DFT results

With DFT-r2SCAN, we obtain for tetragonal AgCu₂VSe₄ (P4̄2m, #111) a largest Pockels coefficient of 0.25 pm/V, a largest n3r of 4.95 pm/V and a largest n3r over the permittivity along the field of 0.70 pm/V.
With r2SCAN and r2SCAN+rVV10, we obtain for orthorhombic SrAu₂GeS₄ (I222, #23) a largest Pockels coefficient of 3.98 pm/V, a largest n3r of 57.0 pm/V and a largest n3r over the permittivity along the field of 4.20 pm/V.
With r2SCAN and r2SCAN+rVV10, we obtain for W2MoS6 (P-6m2) a largest Pockels coefficient of 0.28 pm/V, a largest n3r of 13.7 pm/V and a largest n3r over the permittivity along the field of 1.06 pm/V.
With DFT-r2SCAN, we obtain for wurtzite LaN (P6₃mc, #186) a largest Pockels coefficient of 9.11 pm/V, a largest n3r of 149 pm/V and a largest n3r over the permittivity along the field of 7.32 pm/V.
Calculations on TlTbP2Se6 (P21) with r2SCAN and r2SCAN+rVV10 yield a largest Pockels coefficient of 4.08 pm/V, a largest n3r of 82.8 pm/V and a largest n3r over the permittivity along the field of 7.06 pm/V.
With DFT-r2SCAN, we obtain for tetragonal TiSnO₄ (I4̄m2, #119) a largest Pockels coefficient of 46.7 pm/V, a largest n3r of 489 pm/V and a largest n3r over the permittivity along the field of 9.73 pm/V.
With DFT-r2SCAN, we obtain for monoclinic Ag₂Al₂Se₃S (C2, #5) a largest Pockels coefficient of 2.40 pm/V, a largest n3r of 34.7 pm/V and a largest n3r over the permittivity along the field of 4.12 pm/V.
With DFT-r2SCAN, we obtain for orthorhombic Ag₂GeSeS₂ (Cmc2₁, #36) a largest Pockels coefficient of 5.51 pm/V, a largest n3r of 141 pm/V and a largest n3r over the permittivity along the field of 12.2 pm/V.
With DFT-r2SCAN, we obtain for monoclinic Zn₃SeS₂ (Cc, #9) a largest Pockels coefficient of 2.31 pm/V, a largest n3r of 31.9 pm/V and a largest n3r over the permittivity along the field of 3.59 pm/V.
With DFT-r2SCAN, we obtain for Ba2MoO3F4 (Cc) a largest Pockels coefficient of 22.9 pm/V, a largest n3r of 149 pm/V and a largest n3r over the permittivity along the field of 7.84 pm/V.
With DFT-r2SCAN, we obtain for orthorhombic PrP₃O₉ (C222₁, #20) a largest Pockels coefficient of 1.04 pm/V, a largest n3r of 4.60 pm/V and a largest n3r over the permittivity along the field of 0.66 pm/V.
With DFT-r2SCAN, we obtain for orthorhombic In₂AlN₃ (Cmc2₁, #36) a largest Pockels coefficient of 2.01 pm/V, a largest n3r of 30.7 pm/V and a largest n3r over the permittivity along the field of 2.54 pm/V.
Calculations on monoclinic BaAl₄Se₇ (Pc, #7) with r2SCAN and r2SCAN+rVV10 yield a largest Pockels coefficient of 4.04 pm/V, a largest n3r of 49.3 pm/V and a largest n3r over the permittivity along the field of 3.73 pm/V.
Calculations on chalcopyrite MgSiP₂ with DFT-r2SCAN yield a largest Pockels coefficient of 2.73 pm/V, a largest n3r of 58.6 pm/V and a largest n3r over the permittivity along the field of 5.81 pm/V.
Calculations on trigonal MgAl₂O₄ (P3m1, #156) with DFT-r2SCAN yield a largest Pockels coefficient of 0.13 pm/V, a largest n3r of 0.66 pm/V and a largest n3r over the permittivity along the field of 0.08 pm/V.
With DFT-r2SCAN, we obtain for hexagonal SrHfSi₃O₉ (P6̄c2, #188) a largest Pockels coefficient of 0.89 pm/V, a largest n3r of 4.11 pm/V and a largest n3r over the permittivity along the field of 0.49 pm/V.
Calculations on tetragonal SrCuPS₄ (I4̄, #82) with r2SCAN and r2SCAN+rVV10 yield a largest Pockels coefficient of 10.9 pm/V, a largest n3r of 127 pm/V and a largest n3r over the permittivity along the field of 12.3 pm/V.
With DFT-r2SCAN, we obtain for orthorhombic Ba₂Nb₂O₇ (Cmc2₁, #36) a largest Pockels coefficient of 43.0 pm/V, a largest n3r of 419 pm/V and a largest n3r over the permittivity along the field of 6.07 pm/V.
Calculations on monoclinic SrAs₂O₄ (C2, #5) with r2SCAN and r2SCAN+rVV10 yield a largest Pockels coefficient of 4.34 pm/V, a largest n3r of 27.9 pm/V and a largest n3r over the permittivity along the field of 2.87 pm/V.
With DFT-r2SCAN, we obtain for tetragonal CaZr(AsO₄)₂ (I4̄m2, #119) a largest Pockels coefficient of 3.59 pm/V, a largest n3r of 25.3 pm/V and a largest n3r over the permittivity along the field of 2.32 pm/V.
Calculations on monoclinic InAlSnF₆ (Cm, #8) with r2SCAN and r2SCAN+rVV10 yield a largest Pockels coefficient of 7.63 pm/V, a largest n3r of 42.6 pm/V and a largest n3r over the permittivity along the field of 2.71 pm/V.
With r2SCAN and r2SCAN+rVV10, we obtain for monoclinic HgZn₂Se₃ (Cc, #9) a largest Pockels coefficient of 8.23 pm/V, a largest n3r of 179 pm/V and a largest n3r over the permittivity along the field of 13.5 pm/V.
With r2SCAN+rVV10, we obtain for rock-salt PbSe (Fm-3m) a largest Pockels coefficient of 0.00 pm/V, a largest n3r of 0.00 pm/V and a largest n3r over the permittivity along the field of 0.00 pm/V.
With DFT-r2SCAN, we obtain for rhombohedral MgIn₂TiO₆ (R3, #146) a largest Pockels coefficient of 6.06 pm/V, a largest n3r of 54.0 pm/V and a largest n3r over the permittivity along the field of 3.03 pm/V.